DFT results

Q: What does r2SCAN give for Mg2IrPd (No. 225)?
A: The real part of the dielectric function at 633 nm is -11 and the ε″(633 nm) is 16.

Task: estimate the r2SCAN result for BaCu5AuP2 (No. 123).
Answer: abs. cross section per particle volume (small sphere in water, 400–700 nm) 19 μm²/μm³ and abs. cross section per particle volume (small sphere in water, 700–1350 nm) 7.6 μm²/μm³

Q: What does r²SCAN + SOC give for LiAgRhF5 (No. 15)?
A: The spin splitting ΔEVB is 0.00 meV, the valence-band linear Rashba/Dresselhaus spin-splitting coefficient is 0.00 eV Å, the spin splitting of the conduction band is 0.00 meV and the conduction-band spin-splitting coefficient α is 0.00 eV Å.

Q: What does r²SCAN+U give for Sr2YWO6 (P21/c)?
A: The elastic modulus c11 is 231 GPa, the elastic modulus c12 is 126 GPa, the elastic modulus c13 is 99.8 GPa, the elastic modulus c22 is 215 GPa, the elastic modulus c23 is 86.4 GPa and the elastic modulus c33 is 229 GPa.

Task: estimate the r²SCAN+rVV10 result for CaC2O4·3H2O (No. 2).
Answer: elastic modulus c11 58.4 GPa, elastic modulus c12 18.1 GPa, elastic modulus c13 22.6 GPa, elastic modulus c22 45.8 GPa, elastic modulus c23 26.7 GPa and elastic modulus c33 71.6 GPa

Task: estimate the HSE06 result for NaVP2S6 (No. 43).
Answer: calculated band-gap energy 2.3 eV

Q: What does r2SCAN give for Ba3Pd2Ag (No. 167)?
A: The resistivity–mean free path product along the worst axis is 47.1 ×10⁻¹⁶ Ω m².

Task: estimate the r2SCAN result for La2Rh3PtP4 (No. 115).
Answer: mean atomic volume 17 Å^3/atom

Q: What does r2SCAN give for ScMg2In (No. 63)?
A: The elastic shear modulus is 31.4 GPa, the modulus of elasticity is 79.5 GPa, the Poisson coefficient is 0.26, the crystallographic density Dx is 3.96 g/cm³, the bulk modulus B is 55.9 GPa and the universal anisotropy factor AU is 0.63.

Task: estimate the r2SCAN result for Y2Ru2Zn2C (C2/m).
Answer: bare Drude plasma energy 3.70 eV, minimum unscreened plasma energy over polarizations 2.80 eV, lowest-energy plasmon 14.42 eV, solar absorptance of an opaque sample 43 %, luminous transmittance T_lum for a 10 nm thin film 22 % and hyperbolic bandwidth 0.00 eV

Task: estimate the r2SCAN result for cubic Laves phase TbAl2.
Answer: average Tb Bader charge 1.22 e and average Al Bader charge -0.61 e

Task: estimate the r2SCAN result for Sc6GaAs2Se3 (No. 12).
Answer: resistivity–mean free path product along the worst axis 35.0 ×10⁻¹⁶ Ω m²

Task: estimate the r2SCAN result for Ni2Rh2Zn3 (No. 12).
Answer: elastic modulus c44 85.5 GPa, elastic modulus c55 47.4 GPa, elastic modulus c66 85.4 GPa, elastic modulus c15 -49.4 GPa, elastic modulus c25 15.6 GPa and elastic modulus c35 28.2 GPa

Q: What does r2SCAN give for Gd3ONTe2 (No. 62)?
A: The VB1–VB2 splitting in the spin channel of the VBM is 0.00 eV.

Q: What does r2SCAN give for ordered LaMg0.5Zn1.5Pd2 (No. 115)?
A: The color coordinate L* is 79, the a* value is 3, the CIE 1976 b* coordinate is 7 and the C*ab is 7.

Q: What does r2SCAN give for Mg3Sn5 (No. 65)?
A: The color coordinate L* is 92, the a* value is 2, the CIE 1976 b* coordinate is 1 and the C*ab is 2.

Q: What does r2SCAN give for ordered TiCoNiGa0.5Al0.5 (No. 115) (remark: metallic, and in good metals electrons carry most of the heat)?
A: The B/G ratio is 1.70, the longitudinal sound velocity vL is 6.67 km/s, the S-wave velocity VS is 3.83 km/s, the vm is 4.25 km/s, the Debye temperature is 545 K and the κL,min is 1.5 W/(m K).

Task: estimate the r2SCAN result for La3Sc2Mg3 (No. 71).
Answer: mean atomic volume 30 Å^3/atom

Task: estimate the r²SCAN+rVV10 result for HfTe5 (No. 8).
Answer: 5d orbital population per Hf atom (occupied states) 3.0, 5s orbital population per Te atom (occupied states) 1.9, tellurium 5s band centre (filled states only, valence band top at zero) -11.28 eV, 5p orbital population per Te atom (occupied states) 4.1 and tellurium 5p band centre (filled states only, valence band top at zero) -2.96 eV

Task: estimate the r²SCAN+rVV10 shifted to the HSE06 gap result for MnPt3O8 (R-3m).
Answer: real part of the refractive index at 589 nm with the electric field perpendicular to c 3.06 and index of refraction for c-polarized light (589 nm) 2.29

Task: estimate the r2SCAN result for the Mössbauer signal from 121Sb nuclei in CrPd9Sb2 (No. 123).
Answer: antimony isomer shift referenced to InSb 0.57 mm/s, eQV_zz(Sb) 0.40 mm/s, Sb-site Vzz -0.90 ×10²¹ V/m² and η of the EFG at Sb 0.00

Q: What does r²SCAN + SOC give for TaFe2Pd (No. 123)?
A: The magnetocrystalline anisotropy K is 6.45 MJ/m³, the magnetocrystalline anisotropy energy is 1.1 meV per magnetic atom, the magnetocrystalline anisotropy field μ₀H_A is 26 T, the magnetic hardness parameter κ is 4.63, the theoretical limit of the magnetic energy product (BH)_max is 75 kJ/m³ and the spin magnetization is 0.61 T.

Task: estimate the r2SCAN result for Mg4PtAg2 (No. 166).
Answer: Pt-5d N(EF) per eV per Pt atom 0.13 and Ag-4d N(EF) per eV per Ag atom 0.022

Task: estimate the r2SCAN result for Hf3Co2 (No. 12).
Answer: D(EF) 0.69 per eV per atom

Q: What does r2SCAN give for Y2OS (No. 129)?
A: The plasma frequency is 1.46 eV, the Fermi-surface rms average of vF is 3.40 ×10⁵ m/s, the product of resistivity and mean free path is 88.6 ×10⁻¹⁶ Ω m², the minimum unscreened plasma frequency is 1.17 eV, the ħω_p (max) is 1.90 eV and the ρλ product along the best axis is 52.2 ×10⁻¹⁶ Ω m².

Q: What does r²SCAN+rVV10 give for C8H6BrN3O (No. 2)?
A: The energy above the ground-state hull is 409 meV per atom, the energy of cohesion is 4.93 eV/atom and the crystallographic density Dx is 1.91 g/cm³.

Q: What does r2SCAN give for YCu2O4 (C2/c)?
A: The dNN(Cu–O) is 1.84 Å and the dNN(Y–O) is 2.36 Å.

Q: What does r2SCAN give for Ag3SF (No. 14)?
A: The dNN(Ag–F) is 2.21 Å and the dNN(Ag–S) is 2.46 Å.

Q: What does r2SCAN give for NbO2 (No. 61)?
A: The mean Bader atomic volume of oxygen is 11.3 Å^3.

Task: estimate the r2SCAN result for Rb2NpNbO6 (No. 225).
Answer: energy above the ground-state hull 54 meV per atom, energy of cohesion 5.74 eV/atom, crystallographic density Dx 6.81 g/cm³ and formation energy per atom including spin-orbit coupling -2.826 eV/atom

Q: What does r2SCAN give for Rb5ScO4 (No. 59)?
A: The hole effective mass along a is 3.9 mₑ, the c-axis hole effective mass is 4.4 mₑ and the b-axis hole effective mass is 7.3 mₑ.

Q: What does r²SCAN shifted to the HSE06 gap + SOC give for YBiOSe2 (No. 129)?
A: The n∞ is 4.71, the high-frequency dielectric constant is 22.2, the long-wavelength birefringence is 2.334, the refractive-index anisotropy at 589 nm is 0.852, the direct absorption onset at α = 1 μm⁻¹ is 0.46 eV and the calculated onset–gap separation (E_onset − E_gap) is 0.02 eV.